formula  system  method  remark  result
periclase (MgO)  complex formed by N at the O position and the O vacancy, charge 0, spin 1/2, about C2v symmetry, nucleus: O with 6 Mg at 2.09 to 2.14 Å, 2.09 Å from the atom with the most spin  HSE06  -  ¹⁷O principal hyperfine coupling constant (smallest in magnitude) -14.1 MHz; principal component of A(¹⁷O) with the second-largest magnitude -14.1 MHz; oxygen-17 hyperfine interaction tensor eigenvalue farthest from zero -23.8 MHz; core-polarization contribution to the ¹⁷O isotropic hyperfine coupling constant 2.29 MHz
fluorinated beta-Ga2O3(010), 11.6 F/nm²  ligand transfer F* + TiBr4 → Br* + TiFBr3, which hands Br to a top Ga atom (originally bonded to 3 F and 2 O), 1.37 nm² cell  r2SCAN+rVV10  not checked against measurements; the surface is metastable, as it has a lower form  reactant adsorption energy before reaction (negative means binding) -1.57 eV; reaction energy from the separated reactants to the separated products -0.77 eV; energy of reaction from the isolated reactants to the adsorbed products, without desorption -1.40 eV; product desorption energy 0.63 eV
vapor-phase ligand metathesis of Ga(C2H5)2(CH3) with Al(CH3)3 giving Ga(C2H5)(CH3)2 and Al(C2H5)(CH3)2  -  collision-limit rate theory on ωB97M-V//ωB97X-D3(BJ)  not checked against measurements; no saddle was found, and the real rate may be far lower  common logarithm of an upper bound on the high-pressure-limit reaction probability per collision at 100 °C -0.1; common logarithm of an upper bound on the high-pressure-limit reaction probability per collision at 200 °C -0.1; common logarithm of an upper bound on the high-pressure-limit reaction probability per collision at 300 °C -0.1; common logarithm of an upper bound on the high-pressure-limit reaction probability per collision at 400 °C -0.1
4H-SiC  Pd at the Si position, 4H polytype, charge -2, spin 1, on the hexagonal site of Si, about C3v symmetry, nucleus: C with 3 Si at 1.80 Å and 1 Pd at 2.14 Å, 2.14 Å from the atom with the most spin  DD-PBE0 on HSE06 geometries  the ground state is unsure  A_iso(¹³C) -3.65 MHz; dipolar ¹³C hyperfine coupling constant T (A∥ = a_iso + 2T) -0.43 MHz; N↑ − N↓ in the atom's Voronoi cell 0.032 electrons
uncovered (111) face of aluminum  band of the C-H stretch of CH bonded to two C (4 modes per cell) at the reacting site after the step RuCp2 → Ru(C5H5)* + C5H5*, 1.1 nm² cell  rev-vdW-DF2  the product may have lower forms  average length of the stretching bonds 1.091 Å
otherwise H-covered Si(001)-2×1  band of the umbrella of SiH3 bonded to Si (one mode per cell) at the reacting site after the step Si2H6(g) → SiH3* + SiH3* (at the two atoms of one dimer (bare Si and bare C)), 2.4 nm² cell  PBEsol  the product may have lower forms  harmonic normal-mode frequency 805 cm^-1
amorphous SiO2 slab bearing 4.1 OH per square nanometer of surface  band of the O-H stretch of weakly hydrogen-bonded OH bonded to Si (one mode per cell) at the reacting site after the step O-H* + (O)2Hf(C5H5)(NMe2)* → (O)3Hf(C5H5)* + HNMe2 (earlier: HfCp(NMe2)3 binds at O-H and loses NMe2 as HNMe2, then the grafted group loses NMe2 as HNMe2 to another O-H), 1.5 nm² cell  PBEsol  such values missed their lab check in r2SCAN+rVV10; one small patch, and a learned potential made the glass; the product may have lower forms  harmonic normal-mode frequency 3676 cm^-1
β-Si3N4  complex formed by Mg at the Si position and P at the Si position, charge 0, spin 1/2, about C1 symmetry, nucleus: Si with 4 N at 1.72 to 1.74 Å, 1.74 Å from the atom with the most spin, mean of 2 alike  DD-PBE0 on HSE06 geometries  the isotropic part lacks core polarization  ²⁹Si Fermi contact term 28.6 MHz; axial spin-dipolar term b of the ²⁹Si A-tensor (A∥ = a_iso + 2b) 0.31 MHz